First-principles data

1. K2LiAgTiS4 in P1: DFT-r2SCAN mean separation ⟨d⟩ between lithium and its 3 closest neighbors 2.465 angstrom